Simulation summary

monoclinic ScSbV2O8 (space group P2); HSE06; mean distance from the Sc site to its 4 nearest neighbours 1.994 Å